Crystal  Symmetry  Functional  Total magnetic moment per atom [μ_B/atom]
GeSe  Cmcm  r²SCAN+rVV10  0.00